DFT results

Within r2SCAN+rVV10, the (010) surface of Sr2ZrO4 (Pbam) (10.2 Å film) is found to have a computed smallest direct gap of 3.475 eV.
SrZnO$_{2}$ (100) (Pnma, #62) (11.6 Å slab) was studied in PBEsol, where its ionization energy equals 5.05 eV.
Within r²SCAN, TaIr$_{5}$ (010) (Cmmm, #65) (5.8 Å slab) is found to have a computed band gap of 0.00 eV.
ScAuIn (11$\bar{2}$0) (P$\bar{6}$m2, #187) (4.7 Å slab) was studied in PBEsol (remark: doubtful), where its density of states within about 0.2 eV of the Fermi level equals 1.337 states/eV per atom.
Within LDA, the neutral H interstitial in SnSi$_{5}$ (P3m1, #156) (supercell of 36 atoms) is found to have a density of states within about 0.4 eV of the Fermi level of 0.187 states/eV per atom.
Within vdW-DF2, the neutral H interstitial in Au$_{7}$Bi (Fm$\bar{3}$m, #225) (32-atom cell, Au-rich growth conditions) (remark: doubtful: it includes the strain energy of another functional's geometry) is found to have a formation energy of 1.41 eV.
MgCd$_{2}$Zn$_{2}$S$_{5}$ (100) (Imm2, #44) (7.9 Å slab) was studied in r2SCAN+D3(BJ) (remark: doubtful: it includes the strain energy of another functional's geometry), where its surface energy equals 0.64 J/m2.
Within HSE06, the point defect Zn_Al (site 2 of 3) in monoclinic InGaAl3N5 (Cm, no. 8) (on 1 of 9 sublattice sites) (remark: doubtful: it includes the strain energy of another functional's geometry) is found to have a substitution energy of 5.05 eV.